Crystal & Case & Method & Remark & Core-level Ru 3d5/2 binding energy (from the Fermi level, calibrated to one measured line) [eV] & Core-level Ru 3d5/2 binding-energy shift (relative to the substrate's own line) [eV] \\
\hline
clean Ru(0001) surface & surface Ru atom (bonded to 9 Ru, and to C of the adsorbate; level with the adsorbate-free surface's top heavy atom; one of 2 alike) beside intact adsorbed Mo(C6H6)2, surface coverage 0.99 nm⁻² & PBEsol ΔSCF on r2SCAN+rVV10 geometries & its lab check passed, but had no case like this; partly dissociated, with a bond stretched by over 18%; at best metastable, as a reacted form is lower & 279.71 & -0.28 \\